First-principles data

In₄GaAlP₆ (Cm) was studied in r²SCAN, where its calculated smallest direct gap equals 1.487 eV.
Within SCAN, PtHgSi (F4̄3m) is found to have a density of states within about 0.2 eV of the Fermi level of 0.476 states/eV per atom and a mean Fermi velocity of 8.627 10⁵ m/s.